Within LDA, Fe<sub>2</sub>CoNi (space group P4/mmm, No. 123) (+1% uniaxial strain along [001], other dimensions held) is found to have a N(E) within ~0.2 eV of E<sub>F</sub> of 1.178 states/eV per atom, an avg. Fermi velocity v<sub>F</sub> of 2.332 10⁵ m/s, a spin polarization near the Fermi level of -74.78 %, a maximum site-projected spin moment of 2.599 Bohr magnetons, an energy relative to the unstrained structure of 0.709 meV per atom and a tension-positive uniaxial stress of 2.826 GPa.
VW3 (space group Cmmm) (+2.4% biaxial strain in the (010) plane) was studied in AM05, where its N(E) within ~0.2 eV of E<sub>F</sub> equals 0.479 states/eV per atom, its avg. Fermi velocity v<sub>F</sub> equals 5.953 10⁵ m/s, its energy relative to the unstrained structure equals 23.53 meV per atom and its average in-plane stress (tensile positive) equals 10.18 GPa.
Co<sub>4</sub>Pd (space group Cmcm, No. 63) was studied in PBE, where its N(E) within ~0.2 eV of E<sub>F</sub> equals 0.867 states/eV per atom, its spin polarization near the Fermi level equals -64.16 % and its maximum site-projected spin moment equals 1.883 Bohr magnetons.
Within WC, ZrMoCN (space group P3m1, No. 156) is found to have a N(E) within ~0.2 eV of E<sub>F</sub> of 0.751 states/eV per atom and an avg. Fermi velocity v<sub>F</sub> of 2.874 10⁵ m/s.
Within optB88-vdW, NiAs-type TiS (+1% uniaxial strain along [0001], other dimensions held) is found to have a N(E) within ~0.2 eV of E<sub>F</sub> of 0.608 states/eV per atom and an avg. Fermi velocity v<sub>F</sub> of 2.590 10⁵ m/s.
TiTa<sub>2</sub>W<sub>3</sub> (space group P2/m, No. 10) (-1.2% biaxial strain in the (100) plane) was studied in LAK, where its N(E) within ~0.2 eV of E<sub>F</sub> equals 0.832 states/eV per atom.
Within PBEsol, W<sub>3</sub>Ag (space group Cmmm, No. 65) is found to have a N(E) within ~0.2 eV of E<sub>F</sub> of 0.608 states/eV per atom, an avg. Fermi velocity v<sub>F</sub> of 5.416 10⁵ m/s, a polarization-averaged intraband plasma energy of 6.112 eV and a (ρλ)_avg over directions of 8.744 10⁻¹⁶ Ω m².
RuCoNi<sub>2</sub>Al<sub>4</sub> (space group R-3m, No. 166) was studied in PBE, where its N(E) within ~0.2 eV of E<sub>F</sub> equals 0.472 states/eV per atom, its spin polarization near the Fermi level equals 10.50 % and its maximum site-projected spin moment equals 0.753 Bohr magnetons.
RuCu (space group P4/mmm, No. 123) was studied in PBEsol, where its N(E) within ~0.2 eV of E<sub>F</sub> equals 1.383 states/eV per atom and its avg. Fermi velocity v<sub>F</sub> equals 3.747 10⁵ m/s.
CoPt3Ni2Si3 (space group P3m1) was studied in PBE (remark: doubtful), where its N(E) within ~0.2 eV of E<sub>F</sub> equals 0.610 states/eV per atom.
Mn<sub>2</sub>Co<sub>3</sub>Ni<sub>3</sub> (space group Pmm2, No. 25) (+2.25% shear strain between [100] and [001]) was studied in r2SCAN, where its N(E) within ~0.2 eV of E<sub>F</sub> equals 0.720 states/eV per atom, its spin polarization near the Fermi level equals -32.02 % and its maximum site-projected spin moment equals 3.349 Bohr magnetons.
Within PBEsol, La2MnFeO6 (space group R-3) (+2% uniaxial strain along [0001]) (remark: not the ground state) is found to have a N(E) within ~0.2 eV of E<sub>F</sub> of 0.293 states/eV per atom, a spin polarization near the Fermi level of -99.94 %, a maximum site-projected spin moment of 3.590 Bohr magnetons, an energy relative to the unstrained structure of 2.978 meV per atom and a tension-positive uniaxial stress of 4.219 GPa.
Within rev-vdW-DF2, PdAuBi8 (space group C222) (-3% biaxial strain in the (100) plane, other dimensions held) is found to have a N(E) within ~0.2 eV of E<sub>F</sub> of 0.562 states/eV per atom.
WNi (space group R-3m, No. 166) was studied in LAK, where its N(E) within ~0.2 eV of E<sub>F</sub> equals 1.004 states/eV per atom and its avg. Fermi velocity v<sub>F</sub> equals 4.507 10⁵ m/s.
RuPdNi2Ge4 (space group Pm) (+1.5% biaxial strain in the (001) plane) was studied in r2SCAN, where its N(E) within ~0.2 eV of E<sub>F</sub> equals 0.361 states/eV per atom, its energy relative to the unstrained structure equals 4.466 meV per atom and its average in-plane stress (tensile positive) equals 3.320 GPa.
Within PBEsol, MnPdPt2 (space group P4mm) is found to have a N(E) within ~0.2 eV of E<sub>F</sub> of 1.173 states/eV per atom, a spin polarization near the Fermi level of 8.56 % and a maximum site-projected spin moment of 3.676 Bohr magnetons.